DFT results

Formula & System & Theory & Remark & Result \\
\hline
clean W(110) surface & reaction Mo(CO)6 → Mo(CO)5* + CO*, 1.13 nm² cell & RPBE//r2SCAN+rVV10 & not checked against measurements & reaction energy from the separated reactants to the adsorbed products, with the surface annealed -2.95 eV \\
Si$_3$N$_4$ (silicon nitride) & primary N recoil, β-Si3N4 structure, off the threefold axes, bonded to 3 Si, 182-atom cell at 0 K, kicked along [-0.5 1 -0.5 -0.02], 62° from pointing at a bonded neighbour, on a line that passes 0.0 Å from the N atom 4.8 Å ahead, one trajectory after a recoil of 29.7 eV & r2SCAN & not checked against measurements & trajectory's peak potential energy above that of the defect-free crystal 24.72 eV \\